DFT results

formula	space group	case	method	bulk modulus B_0 [GPa]	experiment
AgWO3	Pm-3m, No. 221	-	SevenNet-l3i5 (machine-learned potential)	155	-
InGaS2	R3m	on the lattice of InGaSe2	PBEsol+D3(BJ)	14	-
TaNb4N5	P-6m2	-	PET-OMat-S (machine-learned potential)	323	-
ordered Hg0.5Zn0.5S0.5Se0.5	P3m1, No. 156	-	Stillinger-Weber (force field)	69	-
cubic ZrO2	-	-	LDA	270	ZrO2 (cubic, Fm-3m): bulk modulus 239 GPa (film, nanostructure, nanocrystalline, 5-10 nm grains, stabilizer-free, derived from indentation, nanoindentation)
WVN2	Pmm2, No. 25	-	PBEsol	378	-
ScSi3	Pm-3m, No. 221	constrained to the ScGa3 lattice	PBE	56	-
MoSSe	P3m1, No. 156	-	rev-vdW-DF2	52	-